Simulation summary

Y2FeAu in P4/mmm, +1.5% biaxial strain in the (001) plane
functional: PBEsol+DMFT
largest long-lived d-shell local moment in the paramagnetic state: 1.036 μ_B
instantaneous d-shell moment (maximum over sites): 1.976 μ_B
quasiparticle mass enhancement factor m*/m_b: 1.859

MnNaO2 in No. 13
functional: PBEsol+DMFT
largest long-lived d-shell local moment in the paramagnetic state: 3.887 μ_B
instantaneous d-shell moment (maximum over sites): 3.967 μ_B

CrCuPd6 in P4/mmm
functional: PBEsol+DMFT
remark: not the ground state
largest long-lived d-shell local moment in the paramagnetic state: 4.176 μ_B
instantaneous d-shell moment (maximum over sites): 4.287 μ_B

Cu2SiSe4 in I-42m, +0.8% biaxial strain in the (110) plane
functional: PBEsol+DMFT
largest long-lived d-shell local moment in the paramagnetic state: 0.025 μ_B
instantaneous d-shell moment (maximum over sites): 0.434 μ_B
quasiparticle mass enhancement factor m*/m_b: 1.010